DD-PBE0 on HSE06 geometries predicts that the Te_Si-Te_Si complex in c-elemental silicon (charge +1, spin 1/2, about C3v symmetry) (remark: probably depends on the cell's size) has a total spin-up minus spin-down population of the Si atoms of 0.95 electrons and a total spin-up minus spin-down population of the Te atoms of 0.04 electrons.